Simulation summary

Crystal & Symmetry & System & Method & Remark & Result \\
\hline
VIr$_{8}$ & - & thin film exposing the (110) face, about 11 Å thick ({100} on the underlying cubic axes), with Rh for the outermost Ir & LDA & - & calculated band gap E$_{g}$ 0.00 eV \\
La$_{2}$OSe$_{2}$ & Cmc2$_{1}$, #36 & (110) slab, 16.1 Å film & PBEsol & - & ionization potential (IP) 4.94 eV \\
Zr$_{2}$TiNi & P4/mmm, #123 & - & r2SCAN & doubtful & lattice constant c 7.225 Å \\
MgY$_{3}$Pd$_{4}$ & P4/mmm, #123 & neutral Y on the Mg site, 32-atom cell & r2SCAN & - & density of electronic states g(E) within roughly 0.4 eV on either side of the Fermi level 0.504 states/eV per atom \\
Ca2Mg4Zn & R-3m & (0001) surface, 22.2 Å film & vdW-DF2 & - & workfunction 3.84 eV \\
MgMnPd$_{14}$ & P4/mmm, #123 & neutral Mn on the Pd site (site 1 of 5), 32-atom cell, from the pure elements & PBEsol & - & ΔE$_{f}$ -0.59 eV \\
CsYCdBr6 & P312 & (11-20) surface, 7.2 Å film & HSE06 & - & conduction band minimum below the vacuum level 2.89 eV \\
SrB2C2 & P4/mbm & - & PBEsol & - & cell volume per atom 11.7 Å^3/atom \\
Ga5BN6 & P-62m & - & HSE06 & - & hole conductivity effective mass (directional harmonic mean) 1.728 m_e \\
B$_{4}$PAs$_{2}$Sb & Pmm2, #25 & - & r2SCAN & - & cell length a 3.415 Å; lattice parameter b 3.418 Å; lattice constant c 9.716 Å \\
IrCo & P$\bar{6}$m2, #187 & (11$\bar{2}$0) slab, 5.3 Å film & LDA & - & density of electronic states g(E) within roughly 0.2 eV on either side of the Fermi level 1.582 states/eV per atom; spin polarization near the Fermi level -21.54 %; maximum local spin moment 1.717 Bohr magnetons \\
U4Re7Si6 & Im-3m & Al substituting for Si, 1 in 12 & HSE06 & - & density of electronic states g(E) within roughly 0.4 eV on either side of the Fermi level 0.490 states/eV per atom \\
Sc4Ru2ZnGa & R-3m & (11-20) surface, 11.4 Å film & r2SCAN+rVV10 & - & workfunction 3.87 eV \\
Mg2NiGa8 & Cmmm & Pb substituting for Ga (site 2 of 3), 1 in 24 & PBEsol & - & substitution energy E$_{sub}$ 0.66 eV \\
Hf$_{2}$TiN$_{3}$ & P2$_{1}$/m, #11 & N-site C (next to 5 Hf and 1 Ti), 1 in 12 & MACE-MPA-0 (machine-learned potential) & - & substitution energy E$_{sub}$ 1.27 eV \\
YLuSi$_{2}$ & Pm, #6 & - & r2SCAN+SOC & - & density of electronic states g(E) within roughly 0.4 eV on either side of the Fermi level 0.460 states/eV per atom; mixing energy relative to YSi and LuSi in the Cmcm structure 11.27 meV per atom \\
MnV$_{2}$S$_{6}$ & C2/m, #12 & free-standing 2D crystal, 1 layer & HSE06+D3(BJ) & doubtful: this k-mesh is coarse for a metal & workfunction 5.83 eV \\
KPO$_{2}$H$_{2}$ & C2/c, #15 & - & MN12-SX & - & calculated largest eigenvalue gap in the neighborhood of the Fermi level 6.425 eV; calculated gap between the highest occupied and lowest unoccupied levels 6.425 eV \\
AgCuHgGeSe4 & I-4 & - & HSE06 & - & calculated largest eigenvalue gap in the neighborhood of the Fermi level 0.426 eV; calculated gap between the highest occupied and lowest unoccupied levels 0.426 eV \\
Y2BiTe & R-3m & - & HISS & - & density of electronic states g(E) within roughly 0.4 eV on either side of the Fermi level 0.364 states/eV per atom \\
LaYGa2 & I4/mmm & - & r2SCAN & - & cell volume per atom 24.8 Å^3/atom \\
Ta2WN3 & P-6m2 & (11-20) surface, 4.4 Å film & r2SCAN & - & workfunction 4.17 eV \\
stannite Cu$_{2}$HgGeS$_{4}$ & I$\bar{4}$2m, #121 & - & r2SCAN & - & heat of formation -0.38 eV atom⁻¹ \\
HfRhZn$_{2}$ & Cmm2, #35 & - & HSE06 & - & calculated band gap E$_{g}$ 0.00 eV \\
TaNb3Ru4 & P4/mmm & (110) surface, 8.6 Å film & r2SCAN & - & workfunction 4.66 eV \\
Sc$_{4}$InN$_{3}$ & P6$_{3}$/mmc, #194 & Sc-site Ta (3-fold site), 1 in 24 & PBEsol & doubtful & substitution energy E$_{sub}$ 1.16 eV \\
La$_{5}$SiTe$_{4}$ & I4/m, #87 & (110) slab, 14.2 Å film & LDA & - & density of electronic states g(E) within roughly 0.2 eV on either side of the Fermi level 0.540 states/eV per atom \\
Ti$_{3}$MoC$_{3}$ & Cmcm, #63 & (001) slab, 4.3 Å film & r2SCAN+SOC & - & workfunction 3.84 eV \\
NbMo$_{2}$Pt & Ama2, #40 & - & PBEsol & - & heat of formation -0.23 eV atom⁻¹ \\
NdTiGe & P4/nmm & - & r2SCAN & - & net magnetization 1.70 μB per atom \\
r-TiAl$_{2}$ & - & Al-site Ge (next to 6 Al and 6 Ti), 1 in 16 & r2SCAN & - & substitution energy E$_{sub}$ 0.23 eV \\
Ba3WO6 & R-3 & - & r2SCAN & - & stiffness matrix element C44 17.41 GPa; Hill-averaged Poisson ratio 0.382; speed of sound (longitudinal, polycrystalline) 4.367 km/s; speed of sound (shear waves, polycrystal) 1.911 km/s; elastic Debye temperature θ$_{D}$ 242.9 K \\